Task: estimate the transition-state theory on RPBE with PBEsol's prefactor result for a stepped V(110) surface with a single Zn adatom at a close-packed step (remark: the same calculation in r2SCAN+rVV10 missed its lab check on barriers; the program warned about an electronic state; only a scale, as the barrier is under 3 kT).
Answer: rate per path of hopping along the step's foot (400 °C) 1.7e+11 s⁻¹

Q: What does transition-state theory on RPBE with PBEsol's prefactor give for a stepped Rh(100) surface with a single Ag adatom at a close-packed step (remark: the same calculation in r2SCAN+rVV10 missed its lab check on barriers)?
A: The rate per path of hopping along the step's foot (25 °C) is 3.3e+08 s⁻¹, the rate per path of hopping along the step's foot (100 °C) is 2e+09 s⁻¹, the rate per path of hopping along the step's foot (250 °C) is 1.6e+10 s⁻¹ and the rate per path of hopping along the step's foot (400 °C) is 5.1e+10 s⁻¹.

Task: estimate the transition-state theory on r2SCAN+rVV10 with PBEsol's prefactor result for a single Cu adatom at an A step (with a square microfacet) of Hf(0001) (remark: this method missed its lab check on barriers; the slab's magnetism may be an artefact).
Answer: rate per path of hopping along the step's foot (25 °C) 68000 s⁻¹, rate per path of hopping along the step's foot (100 °C) 2.3e+06 s⁻¹, rate per path of hopping along the step's foot (250 °C) 1.3e+08 s⁻¹ and rate per path of hopping along the step's foot (400 °C) 1.2e+09 s⁻¹

Q: What does transition-state theory on r2SCAN+rVV10 with PBEsol's prefactor give for a single adatom of Zr at a step of type A (square microfacet) on Ti(0001) (remark: this method missed its lab check on barriers)?
A: The rate per path of hopping along the step's foot (25 °C) is 4400 s⁻¹, the rate per path of hopping along the step's foot (100 °C) is 250000 s⁻¹, the rate per path of hopping along the step's foot (250 °C) is 2.5e+07 s⁻¹ and the rate per path of hopping along the step's foot (400 °C) is 3.2e+08 s⁻¹.

Q: What does transition-state theory on RPBE with r2SCAN+rVV10's prefactor give for a single adatom of Sb at a step of type A (square microfacet) on Ag(111) (remark: the same calculation in r2SCAN+rVV10 missed its lab check on barriers)?
A: The rate per path of hopping along the step's foot (25 °C) is 1.4e+06 s⁻¹, the rate per path of hopping along the step's foot (100 °C) is 2.5e+07 s⁻¹, the rate per path of hopping along the step's foot (250 °C) is 6.8e+08 s⁻¹ and the rate per path of hopping along the step's foot (400 °C) is 4.2e+09 s⁻¹.

Task: estimate the transition-state theory on r2SCAN+rVV10 with PBEsol's prefactor result for a lone Cu adatom on stepped Zr(0001) at the B step (triangular microfacet) (remark: this method missed its lab check on barriers; the slab's magnetism may be an artefact).
Answer: rate per path of hopping along the step's foot (25 °C) 1.5e+07 s⁻¹, rate per path of hopping along the step's foot (100 °C) 1.6e+08 s⁻¹, rate per path of hopping along the step's foot (250 °C) 2.2e+09 s⁻¹ and rate per path of hopping along the step's foot (400 °C) 9.8e+09 s⁻¹

Q: What does transition-state theory on RPBE with r2SCAN+rVV10's prefactor give for a lone Ta adatom on stepped Ir(111) at the B step (triangular microfacet) (remark: the same calculation in r2SCAN+rVV10 missed its lab check on barriers)?
A: The rate per path of hopping along the step's foot (25 °C) is 0.094 s⁻¹, the rate per path of hopping along the step's foot (100 °C) is 42 s⁻¹, the rate per path of hopping along the step's foot (250 °C) is 44000 s⁻¹ and the rate per path of hopping along the step's foot (400 °C) is 2.1e+06 s⁻¹.

Q: What does transition-state theory on PBEsol with r2SCAN+rVV10's prefactor give for a stepped Pt(100) surface with a single Mg adatom at a close-packed step (remark: the same calculation in r2SCAN+rVV10 missed its lab check on barriers)?
A: The rate per path of hopping along the step's foot (25 °C) is 130000 s⁻¹, the rate per path of hopping along the step's foot (100 °C) is 4.5e+06 s⁻¹, the rate per path of hopping along the step's foot (250 °C) is 2.6e+08 s⁻¹ and the rate per path of hopping along the step's foot (400 °C) is 2.4e+09 s⁻¹.

Task: estimate the transition-state theory on r2SCAN+rVV10 result for a single adatom of Pd at a step of type A (square microfacet) on Os(0001) (remark: this method missed its lab check on barriers).
Answer: rate per path of hopping along the step's foot (25 °C) 3.9 s⁻¹, rate per path of hopping along the step's foot (100 °C) 1100 s⁻¹, rate per path of hopping along the step's foot (250 °C) 650000 s⁻¹ and rate per path of hopping along the step's foot (400 °C) 2.2e+07 s⁻¹

Task: estimate the transition-state theory on r2SCAN+rVV10 with PBEsol's prefactor result for a single Mg adatom at a close-packed step of Nb(110) (remark: this method missed its lab check on barriers; the slab's magnetism may be an artefact).
Answer: rate per path of hopping along the step's foot (25 °C) 1.3e+10 s⁻¹ and rate per path of hopping along the step's foot (100 °C) 3.8e+10 s⁻¹

Q: What does transition-state theory on r2SCAN+rVV10 give for a single adatom of W at a step of type A (square microfacet) on Zn(0001) (remark: this method missed its lab check on barriers; the adatom is metastable, as it's lower once it enters or rearranges the surface; the adatom is partly embedded, or the surface buckles under it; probably depends on the cell's size; the prefactor is assumed, and may be tenfold off)?
A: The rate per path of hopping along the step's foot (25 °C) is 1.3e-06 s⁻¹, the rate per path of hopping along the step's foot (100 °C) is 0.0093 s⁻¹, the rate per path of hopping along the step's foot (250 °C) is 250 s⁻¹ and the rate per path of hopping along the step's foot (400 °C) is 75000 s⁻¹.

Q: What does transition-state theory on RPBE with r2SCAN+rVV10's prefactor give for a single adatom of Zr at a step of type A (square microfacet) on Cu(111) (remark: the same calculation in r2SCAN+rVV10 missed its lab check on barriers; the adatom is metastable, as it's lower once it enters or rearranges the surface)?
A: The rate per path of hopping along the step's foot (25 °C) is 7.1e+08 s⁻¹, the rate per path of hopping along the step's foot (100 °C) is 3.6e+09 s⁻¹, the rate per path of hopping along the step's foot (250 °C) is 2.3e+10 s⁻¹ and the rate per path of hopping along the step's foot (400 °C) is 6.4e+10 s⁻¹.

Q: What does transition-state theory on RPBE with r2SCAN+rVV10's prefactor give for a single Bi adatom at a B step (with a triangular microfacet) of Al(111) (remark: the same calculation in r2SCAN+rVV10 missed its lab check on barriers)?
A: The rate per path of hopping along the step's foot (25 °C) is 4100 s⁻¹, the rate per path of hopping along the step's foot (100 °C) is 200000 s⁻¹, the rate per path of hopping along the step's foot (250 °C) is 1.6e+07 s⁻¹ and the rate per path of hopping along the step's foot (400 °C) is 1.9e+08 s⁻¹.

Task: estimate the transition-state theory on r2SCAN+rVV10 result for a single adatom of Mo at a step of type A (square microfacet) on Re(0001) (remark: this method missed its lab check on barriers).
Answer: rate per path of hopping along the step's foot (25 °C) 1.4 s⁻¹, rate per path of hopping along the step's foot (100 °C) 420 s⁻¹, rate per path of hopping along the step's foot (250 °C) 280000 s⁻¹ and rate per path of hopping along the step's foot (400 °C) 1e+07 s⁻¹

Q: What does transition-state theory on r2SCAN+rVV10 give for a single Sb adatom at an A step (with a square microfacet) of Au(111) (remark: this method missed its lab check on barriers)?
A: The rate per path of hopping along the step's foot (25 °C) is 210 s⁻¹, the rate per path of hopping along the step's foot (100 °C) is 23000 s⁻¹, the rate per path of hopping along the step's foot (250 °C) is 4.9e+06 s⁻¹ and the rate per path of hopping along the step's foot (400 °C) is 9.5e+07 s⁻¹.